DFT results

rev-vdW-DF2 predicts that CH3CH(CH3)O/TiN(100), N/Ti-terminated surface (A = 1.07 nm²) (remark: not checked against measurements) has a mean formation energy per adsorbate (0.9 per nm², against CH4(g), H2O(g) and H2(g)) of 0.84 eV, a mean formation energy per adsorbate (3.7 per nm², against CH4(g), H2O(g) and H2(g)) of 0.70 eV, a mean formation energy per adsorbate (4.7 per nm², against CH4(g), H2O(g) and H2(g)) of 0.79 eV, a mean formation energy per adsorbate (5.6 per nm², against CH4(g), H2O(g) and H2(g)) of 0.95 eV and a mean formation energy per adsorbate (6.5 per nm², against CH4(g), H2O(g) and H2(g)) of 1.30 eV.

r²SCAN+rVV10 predicts that RuO4 adsorbed on amorphous Al2O3 with 7.2 OH per nm² (coverage 0.90 per nm², intact) (remark: one small patch, and a learned potential made the glass; the surface is metastable, as it has a lower form) has a net Bader charge on the adsorbate of -0.12 e and a vacuum level shift on adsorption of 0.01 eV.

CCSD(T)//ωB97X-D3(BJ) predicts that the gas-phase DI channel e⁻ + SeOF2 → 2e⁻ + SeF2⁺ + O (remark: not checked against measurements) has a thermochemical threshold energy at 0 K of 14.41 eV.

DFT-PBEsol gives zinc-blende GaN co-doped with 2.08% Be on the cation sublattice and 2.08% O on the anion sublattice (fully relaxed, single Ga47BeN47O SQS) (remark: not checked against measurements) a lattice constant a of 4.489 Å.

DFT-r2SCAN predicts that an ordered alloy with Fe on 1 of 8 Al sites in AlN (P63mc) (wurtzite structure, neutral Al7FeN8 cell of symmetry P3m1, in tension along [0001], other stresses relaxed) has a volume change (at 1% tensile strain) of 0.6 %, a volume change (at 2.5% tensile strain) of 1.5 %, a volume change (at 5% tensile strain) of 3.1 %, a volume change (at 7.5% tensile strain) of 4.9 %, a volume change (at 10% tensile strain) of 6.9 % and a volume change (at 12.5% tensile strain) of 9.0 %.

ωB97M-V//r²SCAN+rVV10 gives tetrakis(dimethylamido)hafnium adsorbed on a full inhibitor layer of 3-hexyne (bound by hexyne + H* → C6H11*; 2.5 per nm²), less one molecule per cell, on amorphous HfO2 with 6.7 OH per nm² (1.19 nm² cell) (remark: not checked against measurements; one patch of a glass that a learned potential made) a molecular adsorption energy (negative if bound) of -1.19 eV.

transition-state theory on RPBE with r²SCAN+rVV10's prefactor gives an isolated W adatom on a pseudomorphic Pd monolayer on Ru(0001) (remark: not checked against measurements; functionals disagree on its spin; the added element's arrangement is assumed; the prefactor is assumed, and may be tenfold off) a rate per path of exchange with a surface atom (25 °C) of 9900 s⁻¹, a rate per path of exchange with a surface atom (100 °C) of 460000 s⁻¹, a rate per path of exchange with a surface atom (250 °C) of 3.6e+07 s⁻¹ and a rate per path of exchange with a surface atom (400 °C) of 4.1e+08 s⁻¹.

r²SCAN+rVV10 predicts that EtSH adsorbed on bare hexagonal La2O3(0001) (coverage 0.83 per nm², intact) (remark: at best metastable, as a reacted form is lower in r2SCAN+rVV10) has a net Bader charge on the adsorbate of 0.01 e and a vacuum level shift on adsorption of -0.23 eV.

RPBE predicts that the (501)[010] symmetric tilt grain boundary in β-Sn (remark: the same calculation in r2SCAN missed its lab check; a lower structure may exist; may depend on the cell's size; sensitive to the k-points) has a grain boundary energy of 0.143 J/m².

DFT-HSE06 gives the Er_Zr defect in ordered Hf0.5Zr0.5O2 (Cmmm, orthorhombic) (remark: a lower state may be missing; a further charge may be stable; not checked against measurements) a highest stable charge of 1 e and a lowest stable charge of -1 e.

r²SCAN+rVV10 gives a Cl atom (bonded to Si and Co of the surface) of reacted BCl3 (split into BCl2 (on Co and Si) and Cl (on Co and Si)) on pristine CoSi2(111) terminated by a complete Si–Co–Si triple layer (surface coverage 0.91 nm⁻²) (remark: other products may be lower) a bond length Cl-Si (to the surface) of 2.18 Å, a bond length Cl-Co (to the surface) of 2.37 Å and a height above the adsorbate-free surface's top heavy atom of 1.7 Å.

r²SCAN+rVV10//rev-vdW-DF2 gives the bond scission of adsorbed CH3CH(CH3)OH that gives CH3C(CH3)OH* and H* on cobalt (0001) (remark: not checked against measurements) a reaction energy (each species adsorbed separately) of 0.30 eV.

rev-vdW-DF2 predicts that the band of the twist of CH2 bonded to C and N (mixed with the wag of CH2 bonded to C and N; 4 modes per cell) at the reacting site after the step Hf(NEtMe)4 → Hf(NEtMe)3* + NEtMe* on bare buckled-dimer Si(100)-p(2×2) surface (simulation cell of 1.2 nm²) (remark: the product may have lower forms) has a harmonic wavenumber (intensity-weighted mean) of 1286 cm-1.

DFT-r2SCAN predicts that an additional lanthanum atom in the amorphous Ta2O5 matrix (q = +3, ensemble mean over amorphous models, lowest-energy site in each) (remark: this method missed its lab check; a learned potential made the glass) has a distance from La to its nearest atom of 2.32 Å.

DFT-r2SCAN gives a Zn atom (bonded to 4 O; 2.98 Å from the defect) at an O vacancy (charge +2; the missing O was bonded to 2 In and 2 Ga; nearest metals Ga at 2.2 Å, In at 2.3 Å, Ga at 2.3 Å, In at 2.7 Å and Zn at 3.0 Å) in amorphous InGaZnO4 (remark: not checked against measurements; a learned potential made the glass; includes a lasting rearrangement of the glass; without the cell's charged background, about 0.2 eV higher per unit of positive charge; with the core hole its sign may differ) an initial-state Zn 1s binding-energy shift (relative to its element's mean in the defect-free film) of 0.03 eV and an initial-state Zn 1s binding-energy shift (relative to the same atom without the defect) of 0.07 eV.

ωB97M-V/C-PCM//B3LYP-D4 gives water attack on Si(OH)3-OH with Si–O bond rupture under aqueous conditions (microsolvated by 3 additional waters, in pure water, associative channel) (remark: this method missed its lab check) a Gibbs energy of the reactant complex relative to the separated reactants (25 °C) of 9.4 kJ/mol, a Gibbs energy of the first intermediate relative to the separated reactants (adduct, 25 °C) of 59.4 kJ/mol, a Gibbs energy of the second intermediate relative to the separated reactants (adduct, 25 °C) of 98.7 kJ/mol, a Gibbs energy of the third intermediate relative to the separated reactants (adduct, 25 °C) of 60.9 kJ/mol, a Gibbs energy of the fourth transition state relative to the separated reactants (Si-O breaks, 25 °C) of 60.9 kJ/mol and a Gibbs energy of the product complex relative to the separated reactants (25 °C) of 9.2 kJ/mol.

DFT (LDA) predicts that rutile TiO2 ((110) film at 0% biaxial strain, space group P42/mnm, the ideal rutile cell's axes a ≤ b) (remark: the same calculation in r2SCAN+rVV10 missed its lab check; r2SCAN+rVV10 missed a lab check of how strain shifts anatase's soft mode; undoped rutile TiO2 comes out much too soft) has a soft-mode frequency along a of 129 cm-1, a soft-mode frequency along b of 129 cm-1, a soft-mode frequency along c of 123 cm-1, a soft-mode share of the ionic permittivity along a of 0.49, a soft-mode share of the ionic permittivity along b of 0.49 and a soft-mode share of the ionic permittivity along c of 1.

PBE0-D3(BJ)//ωB97X-D3(BJ) predicts that the gas-phase dissociative electron attachment e⁻ + Co(SiCl3)(CO)4 → Co(SiCl3)(CO)3⁻ + CO (remark: not checked against measurements; the double hybrid and the other functionals disagree) has a thermochemical threshold energy at 0 K of -1.37 eV.

HSE06 on r²SCAN+rVV10 geometries predicts that H-MoSTe on WSe2 (bilayer, AbA BaB, S-Mo-Te bottom to top) (atomic planes listed from the bottom, A/B/C for anions, layers strained to share one in-plane unit cell) (remark: not checked against measurements) has a calculated band gap of 0.80 eV.

LAK on r²SCAN geometries predicts that a Zn atom (neighbours O at 1.89, 1.90 and 1.97 Å; nearest metal In at 2.97 Å; 1.92 Å from the defect) at an O vacancy (charge +1; the missing O was bonded to 3 In and 1 Zn; nearest metals Zn at 1.9 Å, In at 2.0 Å, In at 2.4 Å, In at 2.7 Å and Zn at 3.5 Å) in amorphous InGaZnO_x (In/Ga/Zn molar ratio 2/1/1) (remark: not checked against measurements; a learned potential made the glass; the isotropic part lacks core polarization; this form is never the stable one in HSE06) has an isotropic ⁶⁷Zn hyperfine coupling of 37.4 MHz, a principal ⁶⁷Zn hyperfine value (smallest in size) of 28.9 MHz, a principal ⁶⁷Zn hyperfine value (middle in size) of 31.1 MHz and a principal ⁶⁷Zn hyperfine value (largest in size) of 52.1 MHz.

HSE06 on r²SCAN geometries gives an O atom (bonded to 4 In; 2.87 Å from the defect) at an O vacancy (charge +2; the missing O was bonded to 3 In and 1 Zn; nearest metals Zn at 2.1 Å, In at 2.4 Å, In at 2.7 Å, In at 2.8 Å and Ga at 3.2 Å) in amorphous InGaZnO_x (In/Ga/Zn molar ratio 4/1/1) (remark: such values missed their lab check; a learned potential made the glass; includes a lasting rearrangement of the glass) a quadrupole coupling C_Q of ¹⁷O of -2.98 MHz.

HSE06 on r²SCAN geometries gives an O atom (bonded to 1 In, 1 Ga and 1 Zn; 3.10 Å from the defect) at an O vacancy (charge 0; the missing O was bonded to 1 Ga and 2 Zn; nearest metals Ga at 1.5 Å, Zn at 1.6 Å, Zn at 1.7 Å, Zn at 3.2 Å and Ga at 3.3 Å) in amorphous InGaZnO_x (In/Ga/Zn molar ratio 1/1/2) (remark: such values missed their lab check; a learned potential made the glass) a quadrupole coupling C_Q of ¹⁷O of 5.03 MHz.

r²SCAN+rVV10 gives one strontium adatom on unsupported graphene with a 555–777 reconstructed divacancy (adsorption site, 70-atom periodic sheet) a work function (on the atom's side) of 2.64 eV.

r²SCAN+rVV10 gives Zr substituting for Se in free-standing monolayer 1T-ZrSe2 (remark: a carrier spreads over the cell; the same atoms are lower as another defect; such values missed their lab check) a transition level above valence band (+2/+1) of 0.47 eV, a transition level below conduction band (+2/+1) of 0.37 eV and a transition level relative to the vacuum level (+2/+1) of -5.52 eV.